Calculated properties

According to PBEsol+DMFT, a neutral cobalt-on-silver antisite (Co_Ag) in AgCoMo6 (Pm-3) (cell size N_atoms = 32) has a maximum long-time d-shell magnetic moment in the paramagnetic phase of 0.537 μB and a largest equal-time local magnetic moment of any d shell of 1.777 μB.
At the PBEsol+DMFT level, O6ScTaTi (100) (P42nm) (4.7 Å thick layer) shows a maximum long-time d-shell magnetic moment in the paramagnetic phase of 0.032 μB and a largest equal-time local magnetic moment of any d shell of 1.190 μB.
According to PBEsol+DMFT, FeNTi3 (110) (Cmcm) (5.7 Å thick layer) has a maximum long-time d-shell magnetic moment in the paramagnetic phase of 0.247 μB, a largest equal-time local magnetic moment of any d shell of 1.789 μB and a m*/m_band of 1.280.
According to PBEsol+DMFT, indium incorporated on the palladium sublattice (In_Pd) (site 1 of 5) in MnNbPd14 (P4/mmm) (substitution level 1/28) has a maximum long-time d-shell magnetic moment in the paramagnetic phase of 4.071 μB and a largest equal-time local magnetic moment of any d shell of 4.154 μB.
At the PBEsol+DMFT level, gold incorporated on the palladium sublattice (Au_Pd) in InPd2Pt (P4/mmm) (25% Au doping) shows a maximum long-time d-shell magnetic moment in the paramagnetic phase of 0.033 μB and a largest equal-time local magnetic moment of any d shell of 0.703 μB.
At the PBEsol+DMFT level, FeNaO2 (Pc) shows a maximum long-time d-shell magnetic moment in the paramagnetic phase of 4.651 μB and a largest equal-time local magnetic moment of any d shell of 4.683 μB.
According to PBEsol+DMFT, arsenic incorporated on the silicon sublattice (As_Si) (site 1 of 4) in Fe3MnSi8 (P4/mmm) (6.25% As doping) has a maximum long-time d-shell magnetic moment in the paramagnetic phase of 0.254 μB and a largest equal-time local magnetic moment of any d shell of 1.768 μB.
According to PBEsol+DMFT, P2ScTi2Zr (100) (I4mm) (3.7 Å thick layer) has a maximum long-time d-shell magnetic moment in the paramagnetic phase of 0.580 μB, a largest equal-time local magnetic moment of any d shell of 1.740 μB and a m*/m_band of 1.193.
According to PBEsol+DMFT, W2MoVSe8 (Pmm2) has a maximum long-time d-shell magnetic moment in the paramagnetic phase of 0.381 μB and a largest equal-time local magnetic moment of any d shell of 1.844 μB.
According to PBEsol+DMFT, vanadium incorporated on the molybdenum sublattice in 2H-MoSe2 (12.5% V doping) has a maximum long-time d-shell magnetic moment in the paramagnetic phase of 0.231 μB and a largest equal-time local magnetic moment of any d shell of 1.812 μB.
According to PBEsol+DMFT, a neutral O vacancy (site 3 of 3) in K6Fe2O5 (Cm) (26-atom cell) has a maximum long-time d-shell magnetic moment in the paramagnetic phase of 3.859 μB and a largest equal-time local magnetic moment of any d shell of 3.920 μB.
At the PBEsol+DMFT level, Al2NiTa (P4/mmm) shows a maximum long-time d-shell magnetic moment in the paramagnetic phase of 0.040 μB, a largest equal-time local magnetic moment of any d shell of 0.917 μB and a m*/m_band of 1.055.